DFT results

Compound, Symmetry, Method, Formation energy from the elements [eV/atom]
C4HfWZr2, R-3m, r2SCAN meta-GGA, -0.80
RuAl6, Cmcm, r2SCAN meta-GGA, -0.35